DFT results

When the initial uptake of bis(ethylcyclopentadienyl)ruthenium after the inhibitor 1,2,4-triazole (100 Pa; a full layer wherever it stays) on bare Ru(0001) versus methylated amorphous SiO₂ (a model of SiOCH), with 2.8 Si-CH₃ and 1.4 OH per nm² (10 Pa precursor partial pressure) is calculated with transition-state theory on r2SCAN+rVV10 (no better than guessing on published processes) (remark: this method missed its lab check on sticking probabilities; first steps on ideal surfaces, not a film's selectivity; one patch of a glass that a learned potential made; the limits are for a further step that takes 1 s or no time; the slab may have a lower form; this approach missed its lab check on selectivity; uptake on Ru(0001) is rough; uptake on SiOCH may be too high), the lower limit of log10 of the uptake rate on Ru(0001) over that on SiOCH (150 °C) is 14.7 and the upper limit of log10 of the uptake rate on Ru(0001) over that on SiOCH (150 °C) is 18.7.